DFT results

1. rhombohedral Sb₂Te₃ (R3̄m), Pt-for-Sb substitution, using elemental reference phases for the atomic chemical potentials: r²SCAN+rVV10 with HSE06 band edges (remark: an unsure finite-size correction; a lower state may be missing; not checked against measurements) formation energy ΔE_f with the Fermi level at the center of the bandgap 0.29 eV, q minimizing the formation energy E_f(q) at E_F = E_g/2 above the VBM -1 e
2. luzonite Ga₀.₇₅Al₀.₂₅As (P4̄3m), C interstitial defect, atomically ordered alloy, each species in equilibrium with its pure elemental phase: HSE06 (remark: a lower state may be missing; not checked against measurements) formation energy ΔE_f with the Fermi level at the center of the bandgap 4.83 eV, q minimizing the formation energy E_f(q) at E_F = E_g/2 above the VBM 0.00 e, defect formation energy ΔH_D,q (q = +1, E_F = E_V) 4.46 eV, defect formation energy ΔH_D,q (q = 0, E_F = E_V) 4.83 eV, defect formation energy ΔH_D,q (q = -1, E_F = E_V) 5.87 eV, defect formation energy ΔH_D,q (q = -2, E_F = E_V) 7.51 eV
3. tetragonal PbTiO3 (P4mm), Cd on Ti's site, with the pure elements as reservoirs: HSE06 (remark: a hybrid suits this metal reservoir poorly; not checked against measurements) formation energy ΔE_f with the Fermi level at the center of the bandgap 6.76 eV, q minimizing the formation energy E_f(q) at E_F = E_g/2 above the VBM -2 e, defect formation energy ΔH_D,q (q = 0, E_F = E_V) 9.28 eV, defect formation energy ΔH_D,q (q = -2, E_F = E_V) 9.88 eV
4. GaAlSb2 (P-4m2), Ni on Ga's site, an ordered alloy, with the pure elements as reservoirs: HSE06 (remark: a hybrid suits this metal reservoir poorly; not checked against measurements) formation energy ΔE_f with the Fermi level at the center of the bandgap 1.04 eV, q minimizing the formation energy E_f(q) at E_F = E_g/2 above the VBM -1 e, defect formation energy ΔH_D,q (q = 0, E_F = E_V) 1.39 eV, defect formation energy ΔH_D,q (q = -1, E_F = E_V) 1.59 eV, defect formation energy ΔH_D,q (q = -2, E_F = E_V) 2.48 eV